Calculated properties

Within MS-PBEl, SrLaAg2Si2 (space group P-3m1) is found to have a formation energy of -0.45 eV atom⁻¹.

InAl₅As₃Sb₃ (space group No. 156) was studied in SevenNet-l3i5 (machine-learned potential), where its formation energy equals -0.27 eV atom⁻¹.